Simulation summary

1. ScZrRuPt in F-43m: DFT-LDA volume 16.7 Å³ per atom
2. BeZnSn₂As₄ (beryllium zinc tin arsenide) in I4̄2m: HSE06 hybrid DFT calculated band gap 0.80 eV
3. RbAgHfF₆ (rubidium silver hafnium fluoride) in P312: HSE06 hybrid DFT (remark: without LO-TO splitting) highest zone-center phonon 576 cm⁻¹
4. ZrTe2 in R-3m: r2SCAN+rVV10 density of states within about 0.2 eV of the Fermi level 0.259 states/eV per atom
5. C₂NRe₉ in P6̄2m: r2SCAN+rVV10 (remark: doubtful: it includes the strain energy of another functional's geometry) energy of mixing from Re3N and Re3C in the P-6m2 structure -7.843 meV/atom
6. AlNbO₆PbSr in F4̄3m: DFT-LDA formation energy -2.96 eV per atom
7. Mn-Fe-Co-Ni compound Mn₆FeCoNi₄ in I4/mmm: optB86b-vdW density of states within about 0.4 eV of the Fermi level 0.957 states/eV per atom, spin polarisation near the Fermi level 7.03 %, largest spin moment on one atom 3.370 μB
8. ordered InP₀.₄Sb₀.₆ in R3m: PET-MAD-S 1.6 (machine-learned potential) lowest optical phonon at the zone centre (negative if imaginary) 27.11 cm⁻¹, mean lattice thermal conductivity at 300 K 10.34 W/(m K), lattice thermal conductivity across the c axis at 300 K 11.22 W/(m K), lattice thermal conductivity along the c axis at 300 K 8.584 W/(m K), mean lattice thermal conductivity at 300 K with a single isotope of each element 10.39 W/(m K)
9. Pb₂CdS₃ (lead cadmium sulfide) in Cmcm: TASK hole mass (harmonic mean over directions) 0.408 m_e
10. F₂HTl in R3̄m, +1% uniaxial strain along [0001]: r2SCAN meta-GGA volume 19.4 Å³ per atom
11. Zr-Zn-Ga compound Zr₂ZnGa in P4/mmm: MACE-MPA-0 (machine-learned potential) volume 18.8 Å³ per atom
12. Rb₃Ag₃Sb₂ (rubidium silver antimonide) in R3̄m: DD-RSH-CAM calculated band gap 2.06 eV
13. ordered Ge₀.₅SiSn₀.₅PbC₂ in P1, -1% uniaxial strain along [001]: r2SCAN meta-GGA lowest optical phonon at the zone centre (negative if imaginary) 89.17 cm⁻¹
14. Rh2CuPb in Fm-3m: HSE06 hybrid DFT density of states within about 0.2 eV of the Fermi level 0.306 states/eV per atom, mean Fermi velocity 6.647 10⁵ m/s
15. CoB (cobalt boride) in Cmcm, +2.25% shear strain between [010] and [100]: MACE-MPA-0 (machine-learned potential) energy relative to the unstrained cell 1.983 meV/atom, shear stress 3.585 GPa
16. CGeSi₃ in R3m: DFT (PBEsol) formation energy 0.36 eV per atom
17. Lu2O2Te in P-3m1, +1% biaxial strain in the (10-10) plane: r2SCAN meta-GGA (remark: without LO-TO splitting) highest zone-center phonon 472 cm⁻¹
18. ordered YMn₂Sn₁.₅Si₀.₅ in Amm2: DFT (PBEsol) (remark: not the ground state) magnetic moment 0.82 μB per atom
19. Al₃BP₄ in R3m: HISS volume 18.1 Å³ per atom
20. Cs2KAt3 in P-3m1: r2SCAN meta-GGA formation energy -1.78 eV per atom
21. RuCu8 in I4/mmm: r2SCAN meta-GGA volume 11.8 Å³ per atom
22. epsilon-NTa in P6̄2m, +1.6% biaxial strain in the (0001) plane, other dimensions held: HSE06 hybrid DFT calculated band gap 0.00 eV; vs experimental value: unstrained NTa (ε, hexagonal, P-62m): band gap = 0 eV (a metal, no gap)
23. Rh in P63/mmc, -1% biaxial strain in the (0001) plane: MEAM (force field) energy relative to the unstrained cell 5.374 meV/atom, mean in-plane stress, positive in tension -6.432 GPa
24. HgPbSeTe in P6̄m2, on the lattice of SnHgSeTe: r2SCAN+rVV10 (remark: without LO-TO splitting) highest zone-center phonon 163 cm⁻¹